First-principles data

compound & space group & case & theory & result \\
\hline
CoO$_{2}$Pt delafossite & - & Fe$_\text{Co}$ defect, substituted fraction x = 1/7 & PBEsol & lattice constant a 2.805 Å; lattice constant c 17.79 Å; mean distance from the doped site to its 6 nearest neighbours 1.894 Å; change in volume per atom 0.135 % \\
ordered GaAs$_{0.4}$Sb$_{0.6}$ & No. 8 & Te$_\text{Sb}$ defect (site 2 of 3), substituted fraction x = 1/9 & PBEsol & lattice constant a 7.353 Å; lattice constant b 4.230 Å; lattice constant c 17.30 Å; mean distance from the doped site to its 4 nearest neighbours 2.715 Å; change in volume per atom 0.996 % \\
O$_{10}$Sr$_{4}$Ti$_{3}$ & No. 139 & N$_\text{O}$ defect (site 1 of 4), 10% N doping & PBEsol & lattice constant a 3.900 Å; lattice constant c 28.09 Å; mean distance from the doped site to its 2 nearest neighbours 1.952 Å; change in volume per atom 0.836 % \\
PtSSe & P21/m & P substituting for Se, 25% P & PBE+D3(BJ) & lattice constant a 4.626 Å; lattice constant b 3.661 Å; lattice constant c 6.319 Å; mean distance from the doped site to its 3 nearest neighbours 2.402 Å; change in volume per atom -4.001 % \\